DFT results

Q: What does HSE06 give for Ta2Al2Mg4SeN7 in Cm, No. 8 (close pair) (remark: doubtful: it includes the strain energy of another functional's geometry)?
A: The E_int of the pair (< 0 for attraction) is 0.783 eV.